SrZnSe₂ (I4̄2d) by r2SCAN+rVV10, without spin-orbit coupling, averaged at 300 K, over all directions => average hole effective mass 0.50 m_e